Relaxed structures from a DFT study of the gas-phase protolysis Cu(dmap)2 + CH3OH → Cu(CH3O)(dmap) + Hdmap; Hdmap: 1-dimethylamino-2-propanol, dmap: 1-dimethylamino-2-propoxide

They can include metastable forms and fragments. Learned potentials proposed many of the starting structures.

A free molecule (6 C, 1 Cu, 15 H, 1 N and 2 O atoms, doublet), relaxed in ωB97X-D3(BJ):
25
pbc="F F F"
Cu 0.744 -1.325 0.23
C -0.628 -0.297 -3.396
H 0.127 -0.621 -4.126
H -1.122 0.611 -3.782
H -1.377 -1.099 -3.302
C 0.041 -0.048 -2.047
H 0.777 0.777 -2.187
O 0.678 -1.202 -1.587
C -0.99 0.406 -1.005
H -1.403 1.412 -1.211
H -1.82 -0.317 -1.005
N -0.38 0.366 0.346
C -1.389 0.294 1.409
H -0.887 0.195 2.381
H -2.024 1.199 1.413
H -2.021 -0.591 1.256
C 0.53 1.499 0.573
H 1.018 1.384 1.55
H 1.302 1.521 -0.208
H -0.024 2.455 0.556
C 1.789 -1.303 2.841
H 2.742 -0.871 2.471
H 2.047 -1.99 3.671
H 1.207 -0.47 3.296
O 1.064 -1.983 1.864

The reactants' complex (11 C, 1 Cu, 28 H, 2 N and 3 O atoms, doublet), relaxed in ωB97X-D3(BJ):
45
pbc="F F F"
Cu -0.121 -0.376 -0.322
C -0.477 0.395 -4.291
H 0.259 0.474 -5.11
H -0.817 1.407 -4.019
H -1.347 -0.169 -4.659
C 0.108 -0.305 -3.066
H 0.449 -1.314 -3.393
O -0.84 -0.409 -2.05
C 1.331 0.461 -2.543
H 1.049 1.518 -2.416
H 2.195 0.411 -3.235
N 1.704 -0.047 -1.207
C 2.354 -1.362 -1.269
H 2.521 -1.72 -0.244
H 1.705 -2.077 -1.793
H 3.321 -1.302 -1.802
C 2.55 0.902 -0.475
H 2.025 1.862 -0.384
H 2.732 0.508 0.534
H 3.513 1.054 -0.997
C 0.065 -0.871 3.763
H 0.053 0.21 3.978
H 1.081 -1.247 3.953
H -0.63 -1.373 4.456
C -0.314 -1.12 2.306
H -0.315 -2.22 2.139
O 0.601 -0.505 1.437
C -1.718 -0.582 2.002
H -1.745 0.478 2.291
H -2.509 -1.118 2.559
N -1.966 -0.652 0.547
C -2.442 -1.977 0.126
H -1.746 -2.752 0.479
H -3.445 -2.185 0.543
H -2.476 -2.004 -0.971
C -2.886 0.396 0.086
H -3.887 0.27 0.539
H -2.48 1.378 0.366
H -2.957 0.34 -1.008
C 1.046 2.903 2.337
H 0.735 3.958 2.287
H 1.019 2.591 3.399
H 2.099 2.844 1.996
O 0.176 2.142 1.531
H 0.43 1.186 1.6
